Calculated properties

1. V2Fe2BiAs in P-4m2: optB88-vdW mean atomic volume 15.7 Å3/atom
2. Al2InGa2P3As2 in No. 8, (0 1 0) surface plane, film 8.0 angstroms in thickness: DFT (PBE) E_surf 0.65 J/m^2
3. Ti2NbMoN4 (titanium niobium molybdenum nitride) in No. 164, neutral point defect Vac_N (next to 3 Nb and 3 Ti), 32-atom supercell, referenced to the pure elements: PET-MAD-S 1.6 (machine-learned potential) energy of formation 3.50 eV
4. RbLaF4 (rubidium lanthanum fluoride) in No. 166: PET-MAD-S 1.6+D3(BJ) (machine-learned potential) elastic stiffness coefficient c44 22.91 GPa
5. Cd4SSe3 in No. 8, (0 1 0) surface plane, film 10.6 angstroms in thickness: DFT (PBEsol) conduction band minimum below the vacuum level 4.36 eV
6. RbO3Br in No. 160: DFT (PBEsol) mean atomic volume 17.8 Å3/atom
7. magnesium germanium nitride (MgGeN2) in No. 156, (11-20) surface plane, film 6.5 angstroms in thickness: r²SCAN+D3(BJ) E_surf 1.48 J/m^2
8. In2GaP3 (indium gallium phosphide) in No. 156, neutral point defect Ga_In (site 1 of 4), 36-atom supercell, referenced to the pure elements: SCAN (remark: doubtful: it includes the strain energy of another functional's geometry) energy of formation -0.22 eV
9. CrPAs in No. 12, (1 0 0) surface plane, film 10.9 angstroms in thickness: DFT (PBE) (remark: doubtful) work function 4.49 eV
10. Ta2NbC3 (tantalum niobium carbide) in No. 71, (0 0 1) surface plane, film 14.3 angstroms in thickness: RPBE electronic density of states near the Fermi level (within about 0.2 eV) 0.404 states/eV per atom
11. Ge3Si3N8 in Pm, Al substituting for Si (site 1 of 3), 1 in 6: DFT (PBEsol) cell parameter a 7.855 Å, length of lattice vector b 3.003 Å, c lattice constant 7.874 Å, mean dopant-site bond length (CN = 4) 1.851 Å, lattice volume change on a per-atom basis 1.636 %
12. Sc3Al2InN6 (scandium aluminum indium nitride) in No. 8: mBJ CBM effective mass 0.56 mₑ
13. In2NAs in No. 31: r2SCAN meta-GGA E_form -0.07 eV/atom
14. BNbO4 in No. 141, (1 1 0) surface plane, film 4.4 angstroms in thickness: DFT (PBE) conduction band minimum below the vacuum level 5.36 eV
15. Ga4P2AsSb in No. 160: DFT (PBEsol) cell parameter a 4.005 Å, c lattice constant 39.30 Å, ρ 4.906 g/cm^3, mean nearest-neighbour (NN) spacing 2.409 Å, minimum atomic pair distance r_min 2.359 Å
16. SrPbZrTiO6 in No. 99: MACE-MPA-0 (machine-learned potential) mean atomic volume 13.9 Å3/atom